Crystal  Symmetry  Method  Fraction of the phonon thermal conductivity carried by interband tunneling at 300 K (r2SCAN BTE) [%]  Anisotropy factor κ_lat(max)/κ_lat(min) at T = 300 K from the BTE with the r2SCAN meta-GGA  Worst-direction phonon thermal conductivity kph at 300 K (Boltzmann transport, r2SCAN) [W m⁻¹ K⁻¹]  Mean fractional phonon linewidth ⟨Γ/ω⟩ at T = 300 K from r²SCAN [%]  Average κL at 300 K (BTE, r2SCAN) [W m⁻¹ K⁻¹]
Ga₂GeN₄Zn  #121  Boltzmann equation in r2SCAN  0.22  1.05  84.70  0.4  86.00